Computed values

According to HSE06 ΔSCF on r2SCAN+rVV10 geometries, a surface Hf atom (bonded to 5 O, and to N of the adsorbate; 0.8 Å below the adsorbate-free surface's top heavy atom) beside intact adsorbed N2H4 on bare monoclinic HfO2(001) (coverage 0.95 per nm²) (remark: its lab check passed, but had no case like this; the surface is metastable, as it has a lower form; its calibration, in a metal, may not carry over; less sure for a transition metal in a compound) has a core-level Hf 4f7/2 binding energy (from the vacuum level of the adsorbate-free surface, calibrated to one measured line) of 22.27 eV.